Simulation summary

compound  symmetry  method  result
K₃Ce₂ErS₆  C2/m, no. 12  r²SCAN+rVV10 shifted to the HSE06 gap  index of refraction at 589 nm for light polarized perpendicular to the ab-plane 1.99; refractive index na at 589 nm 2.10; RI at 589 nm (along b) 2.10
V₉O₂₂  P2₁/m, no. 11  r²SCAN+U  shear modulus of elasticity 41.2 GPa; elastic modulus (E) 104 GPa; Poisson ratio 0.26; mass density 3.54 g/cm³; B 61.9 GPa; universal anisotropy index (5G_V/GR + KV/KR − 6) 1.4
Tb2Al3Si2  C2/m  DFT (r2SCAN)  R(450 nm) 58 %; R(550 nm) 56 %; R(633 nm) 56 %; R(650 nm) 56 %
RuCuSb₆  C2/m, no. 12  r²SCAN+rVV10  plasma frequency 2.16 eV; square root of the mean-square Fermi velocity 3.44 ×10⁵ m/s; figure of merit ρ0λ 40.7 ×10⁻¹⁶ Ω m²; minimum plasma energy ħω_p 1.79 eV; plasma frequency along the direction where it is highest 2.58 eV; ρλ product along the best axis 30.0 ×10⁻¹⁶ Ω m²